Computed values

Formula; Space group; Case; Method; Result
carbon diselenide (CSe2); R-3c, No. 167; pressure: 1 GPa; DFT-r2SCAN; "absorption edge at α = 10 μm⁻¹ 2.606 eV; optical reflectance for 589 nm light 24.02 %; index of refraction n for 589 nm light 2.922; imaginary part of the refractive index at 589 nm 0.000; index of refraction n for 193 nm light 1.383; imaginary part of the refractive index at 193 nm 0.466"
TaPt2Pd; Pmmn, No. 59; (001) biaxial strain, ε = +1.6%; DFT-r2SCAN; V/N 15.8 Å³ per atom